DFT results

Formula; Space group; Functional; Computed E_g [eV]
orthorhombic Cs4KCuO3; #71; DFT (r2SCAN); 1.37
Ca2Hf7O16; R-3; evGW0; 6.76